one Rh atom on free-standing graphene with a six-atom hole (one ring) whose 6 rim atoms are replaced by O was studied in rev-vdW-DF2 on r²SCAN+rVV10 geometries (remark: the same calculation in r2SCAN+rVV10 missed its lab check), where its depth of the deepest binding site below the free-atom energy (positive if bound) equals 2.20 eV, its E_TS − E_free atom for penetration through the sheet equals -0.49 eV, its energy at the most stable site relative to an adatom on the pristine sheet equals -0.43 eV and its energy relative to an adatom on the pristine sheet at the transition state for passing through equals 1.28 eV.
Within RPBE//rev-vdW-DF2, the reaction Ir(acac)(CO)2* + O* → Ir(acac)(CO)* + CO2* on Ir(111) precovered with 5.0 O per nm² (1.61 nm² cell, acac: acetylacetonate) (remark: the barrier may be too high, as the path starts above the reactants' lowest state; the barrier may be too low, as DFT didn't follow the whole path; DFT didn't follow the whole path) is found to have an activation energy relative to the separately adsorbed reactants of 2.33 eV.
Within DFT-r2SCAN, Sc3SnC [Pm-3m] (r2SCAN structure) is found to have an average Fermi velocity of 3.63 ×10⁵ m/s.
the gas-phase reaction Zr(MeCp)2Me(OMe) + NH3 → Zr(MeCp)2(NH2)(OMe) + CH4 was studied in transition-state theory on PBE0-D3(BJ) (remark: not checked against measurements; the barrier from the reactants' complex may be much higher), where its log10(k′/s⁻¹), with k′ the pseudo-first-order rate constant at 100 Pa co-reactant and 200 °C equals -7.5, its log10(k′/s⁻¹), with k′ the pseudo-first-order rate constant at 100 Pa co-reactant and 300 °C equals -5.8 and its log10(k′/s⁻¹), with k′ the pseudo-first-order rate constant at 100 Pa co-reactant and 400 °C equals -4.6.
the loss of one H atom from adsorbed CH3CH2OH to the Mo(110) surface, leaving CH2CH2OH* and H*, at a bromine precoverage of 5.3 atoms per nm² (1.12 nm² cell) was studied in optB88-vdW//rev-vdW-DF2 (remark: the same calculation in rev-vdW-DF2 missed its lab check on clean surfaces' barriers), where its change in apparent activation energy relative to the clean surface, both measured from the gas phase equals 0.48 eV.
the gas-phase dissociation BCl2(NH3)⁻ (in loosely held pieces) → BCl(NH3) + Cl⁻ was studied in ωB97M-V//ωB97X-D3(BJ) (remark: not checked against measurements), where its reaction energy for dissociation at 0 K equals 1.25 eV.
La-doped wurtzite AlN with La on 25% of cation sites, confined to alternate (0001) planes (stress-free, Al36La12N48 cell, single domain) was studied in DFT-PBEsol (remark: not checked against measurements), where its stiffness tensor element c11 equals 220 GPa, its stiffness tensor element c12 equals 108 GPa, its stiffness tensor element c13 equals 92 GPa, its stiffness tensor element c33 equals 259 GPa and its stiffness tensor element c44 equals 30 GPa.
The etch step (*O)2SiF2 + H2S(g) → (*O)SiF2(SH) + *OH (H2S breaking the Si-O back bond; once the site has reacted with 1 HF) on OH-terminated SiO2(101) (α-cristobalite, single silanols, 4.9 OH nm⁻²) (1.63 nm² cell) was studied in r²SCAN+rVV10, where its Si-S distance at the transition state (a bond that the reaction forms) equals 2.28 Å, its O-H distance at the transition state (a bond that the reaction forms) equals 1.32 Å, its sulfur–hydrogen separation in the transition state for the bond that breaks equals 1.56 Å, its silicon–oxygen separation in the transition state for the bond that breaks equals 1.83 Å and its lower bound on the wavenumber of the unstable (imaginary) mode at the TS equals 973 1/cm.
Within optB88-vdW//rev-vdW-DF2, Cu(hfac)2 adsorbed on Al-terminated θ-CuAl2(001) precovered with 3.8 C2H5 per nm² (1.83 nm² cell, hfac: hexafluoroacetylacetonate) (remark: the same calculation in rev-vdW-DF2 missed its lab check on clean surfaces; the surface itself rearranges; it may split as it lands) is found to have an E_ads − E_ads(clean surface), positive if weaker of 1.64 eV.
The O_{i} defect in zinc blende SiC (neutral) was studied in HSE06 (partly with r²SCAN force constants) + T-matrix and Boltzmann transport (remark: the same calculation in r2SCAN missed its lab check; from a small supercell, whose images affect the defect strongly; rough, as an atom is too loosely held to be harmonic), where its lattice thermal conductivity (LTC) with 1 × 10^17 defects/cm^3 at T = 300 K equals 540 W/(m·K), its k_L (300 K, defect conc. 1e18 cm⁻³) equals 532 W/(m·K), its lattice thermal conductivity at 300 K for a defect concentration of 1 × 10¹⁹ cm⁻³ equals 466 W/(m·K), its κ_ph (T = 300 K, N_def = 1 × 10²⁰ cm⁻³) equals 267 W/(m·K) and its lattice thermal conductivity κ_L (300 K, 1e21 defects/cm³) equals 86.3 W/(m·K).
Within RPBE//rev-vdW-DF2, the (0 1 1) TiSi surface [Pnma] (outer planes as cut: Si2/Ti2/Ti2/Si2 at depths of 0.0/0.8/1.5/2.3 Å, axes: 6.5 × 3.6 × 5.0 Å) (remark: not checked against measurements) is found to have a surface energy of 1.91 J/m2.
Within ωB97M-V/SMD//B3LYP-D4, Si–O bond cleavage in Si(OH)2F-OSiH3 (a cluster model of SiO2) by H3PO4 in aqueous solution (3 further explicit waters, etchant at 1 mol/L, associative path) (remark: this method missed its lab check) is found to have a Gibbs free energy of activation ΔG‡ at 25 °C for the greatest climb from the reactants or any previously reached minimum of 70.2 kJ/mol, a log10 k (Eyring, per bond, k in s⁻¹, 25 °C, 1 M etchant) of 0.5 and a base-10 logarithm of the second-order rate constant per bond in L/(mol·s) from the Eyring equation at 25 °C and infinite dilution of 0.5.